DFT results

[MGGAC] YIn2GaN4 [Pm]: average electron effective mass = 0.16 m0
[HSE] Sc4S3O3 [C2], on the lattice of Ti4S3O3 (remark: doubtful: a control may not isolate what it is meant to, or may not be quite as described): computed smallest valence-to-conduction band gap at the same k-point = 3.491 eV